First-principles data

Cu3 Ni1 O9 P2 (P2$_{1}$/c) by r2SCAN+U => enthalpy of formation -1.71 eV atom⁻¹
Rb2GeAs2 (Ibam) by HSE06 => computed band-gap energy 1.62 eV
Sc6TcTl2 (P-62m) by r²SCAN => size of the spin moment per technetium atom with spin-orbit interaction included 0.28 μB, net spin moment μ$_{S}$ from a spin-orbit calculation 1.62 μB per formula unit
K1 Li1 Mg1 S2 (C2/m) by r²SCAN => E(VB) − E(VB−1) 0.00 eV
Co1 Fe1 Ni2 (I4/mmm) by r²SCAN => principal EFG component V$_{zz}$ at the Ni site -0.63 ×10²¹ V/m², asymmetry parameter η of the Ni EFG tensor 0.00, absolute value of eQV_zz/h at the nickel nucleus 2.49 MHz, highest NQR transition frequency for Ni 1.24 MHz
Cl5 Sn2 Tl1 (I4/mcm) by r2SCAN+rVV10 => average Tl Bader charge 0.78 e, average Sn Bader charge 1.32 e, average Cl Bader charge -0.69 e
Ba5 O11 Ta2 (C2/c) by r²SCAN => electron mass 20° off the [101] direction 1.2 mₑ, electron mass 34° off the [10−1] direction 1.7 mₑ, electron effective mass along the b axis 2.5 mₑ
Co1 Er1 In5 (P4/mmm) by r²SCAN (remark: 4f levels left out) => computed band-gap energy 0.00 eV
Ag1 Au3 Ba2 (Fmmm) by r²SCAN => number of electrons in occupied 5p states per Ba atom 6.0, centroid of the occupied Ba 5p PDOS (E$_{F}$ = 0) -14.11 eV, number of electrons in occupied 4d states per Ag atom 9.9, centroid of the occupied Ag 4d PDOS (E$_{F}$ = 0) -4.99 eV, number of electrons in occupied 5d states per Au atom 9.8, centroid of the occupied Au 5d PDOS (E$_{F}$ = 0) -4.47 eV
Ag5 La6 (Immm) by r²SCAN => hyperbolic spectral bandwidth Δ(ħω) 0.00 eV, mean imaginary dielectric constant ε₂ due to interband transitions at wavelengths of 800 to 2500 nm 27
Y3AsSe2 (P-3m1) by r²SCAN => hyperbolic spectral bandwidth Δ(ħω) 0.00 eV, mean imaginary dielectric constant ε₂ due to interband transitions at wavelengths of 800 to 2500 nm 0.76
K2Nd2PaSe6 (C2/m) by r2SCAN+rVV10 => average K Bader charge 0.82 e, average Nd Bader charge 1.88 e, average Pa Bader charge 2.11 e, average Se Bader charge -1.25 e
Al1 Ca2 Zn1 (P4/mmm) by r²SCAN => density of states at the Fermi energy 0.53 per eV per atom
LaHfNi2Si2 (P-3m1) by r²SCAN => N(E$_{F}$) including spin-orbit coupling 0.52 per eV per atom, atomization energy per atom with SOC 5.55 eV atom⁻¹
Ag1 O6 Rh1 Te1 (P-31c) by r²SCAN => number of electrons in occupied 5p states per Te atom 1.2, centroid of the occupied Te 5p PDOS (E$_{F}$ = 0) -6.30 eV, number of electrons in occupied 2p states per O atom 4.9, centroid of the occupied O 2p PDOS (E$_{F}$ = 0) -3.72 eV
Ca2 O6 Rh1 Sn1 (P2$_{1}$/c) by HSE06 => computed direct gap E$_{g}$^dir 1.77 eV